DFT results

amorphous In-Ga-Zn-O (In:Ga:Zn = 5:1:6), In atom (bonded to 5 O; 2.73 Å from the defect) at interstitial H (charge -1; as H on metal; nearest metals Zn at 1.6 Å, Zn at 1.7 Å, In at 2.7 Å, In at 3.4 Å and Ga at 3.6 Å) / r2SCAN meta-GGA (remark: such values missed their lab check, which had only other elements; a learned potential made the glass; usually not the lowest form at this charge; includes a lasting rearrangement of the glass) / quadrupole coupling C_Q of ¹¹⁵In: 138 MHz / field-gradient asymmetry η: 0.39
Cl-transfer step from adsorbed AlH2Cl to the Cu(111) surface, AlH2Cl* → AlH2* + Cl* / rev-vdW-DF2 / Al-Cl distance in the transition state (breaking bond): 3.38 Å / magnitude of the transition state's imaginary frequency (rigid slab): 65 cm-1 / net Bader charge on the adsorbate in the transition state: 0.12 e / zero-point correction to the forward barrier: -0.03 eV
TiN in Fm-3m, cubic, H bound to the N vacancy, H adjacent to 6 Ti / r2SCAN+rVV10 on rescaled r2SCAN geometries (remark: not checked against measurements) / binding energy of interstitial H to the vacancy (positive if they attract, without zero-point energy): 2.86 eV / binding energy of interstitial H to the vacancy (positive if they attract, with zero-point energy from r2SCAN): 2.95 eV
H-transfer step from adsorbed CH3C(CH)O to the Co(0001) surface, CH3C(CH)O* → CH3C(C)O* + H* / rev-vdW-DF2 (remark: this method missed its lab check) / activation barrier from the adsorbed reactant: 0.66 eV
the gas-phase reaction TiCl4 + C6H5OH → Ti(OC6H5)Cl3 + HCl, second reactant: a molecular model of a phenolic hydroxyl; surface modeled: an oxidised carbon mask, or a resist / ωB97X-D3(BJ) / reaction entropy at 298 K and 1 bar: 4.6 J/(mol K) / zero-point contribution to the reaction enthalpy: -12.3 kJ/mol
the gas-phase dissociative electron attachment e⁻ + BrCN → CBr⁻ + N, parent molecule: cyanogen bromide / ωB97M-V//ωB97X-D3(BJ) (remark: not checked against measurements) / thermochemical threshold energy at 0 K: 6.64 eV
gaseous SnO(OH)2, name: dihydroxooxotin / ωB97M-V without VV10//ωB97X-D3(BJ) / dipole moment: 3.53 D
YAgSi in P-62m, hexagonal, relaxed using the r2SCAN functional / r2SCAN + SOC + Boltzmann transport with a constant relaxation time (remark: the same calculation in r2SCAN missed its lab check on Hall coefficients for a constant mean free path; so anisotropic that a polycrystal's value can lie far from the mean) / ordinary weak-field Hall coefficient at 295 K (negative if electron-like) (field along a): -55.6 ×10⁻¹⁰ m³/C / ordinary weak-field Hall coefficient at 295 K (negative if electron-like) (field along c): 82.4 ×10⁻¹⁰ m³/C / ordinary weak-field Hall coefficient at 295 K (negative if electron-like) (averaged over directions): -9.61 ×10⁻¹⁰ m³/C
bare Si0.5Ge0.5(100) in the p(2×2) buckled-dimer reconstruction, reaction SiH3Me → SiH2Me* + H* (SiH3Me = methylsilane), at a gas pressure of 10 Pa, in a 1.22 nm² simulation cell / transition-state theory on r2SCAN+rVV10 (remark: this method missed its lab check on sticking probabilities; a lower path may exist; one random arrangement of the alloy) / Arrhenius activation energy of the reaction from the adsorbed state (250 °C): 0.42 eV / log10 of the prefactor of the reaction from the adsorbed state in s⁻¹ (250 °C): 12.7 / log10 of the rate constant of the reaction from the adsorbed state in s⁻¹ (250 °C): 8.7 / log10 of the reverse rate constant in s⁻¹ (250 °C): -4.2 / log10 of the forward rate per site in s⁻¹, ignoring the reverse reaction (250 °C): 2.6
clean Si(100)-p(2×2) surface with asymmetric dimers, S atom (bonded to 2 O) of intact adsorbed SO2, surface coverage 0.85 nm⁻² / r2SCAN ΔSCF on r2SCAN+rVV10 geometries (remark: not checked against measurements; less sure, as electrons probably drifted into a level that the hole pulls down) / core-level S 2p3/2 binding-energy shift (relative to S bonded to 2 O in gaseous SO2): -5.26 eV / final-state (screening) part of the S 2p3/2 shift (relative to S bonded to 2 O in gaseous SO2): -3.34 eV
anti-aligned HfSe2-on-ZrSe2 bilayer in the AbC BaC registry, registry given bottom first, anions in caps, strained to a shared lattice constant a / DFT-LDA (remark: not checked against measurements; rough, as the gap is nearly or fully closed) / valence band maximum relative to the vacuum above: -5.602 eV / conduction band minimum relative to the vacuum above: -5.517 eV
baddeleyite-type HfO2, nearest-neighbor V(O)–Sn(Hf) pair, on O bonded to 3 Hf at 2.08 Å on average, magnetization 0 μB per cell at charge 0 and 1 μB per cell at charge -1 / HSE06 hybrid DFT (remark: the host also self-traps holes; such values missed their lab check) / emission width at 0 K (hole capture at charge -1): 0.44 eV